With r2SCAN+rVV10, we obtain for a sheet of ZrReSe4 (C2/m) (1 layer) (remark: doubtful: the cells may differ in a second way, such as a distortion that only some of them made, so their differences needn't come from the stated change) a cleavage energy of 0.4 J/m².

Calculations on ZnNiBe6 (11-20) (No. 166) (3.7 Å film) with PBEsol yield a density of states within about 0.2 eV of the Fermi level of 0.348 states/eV per atom.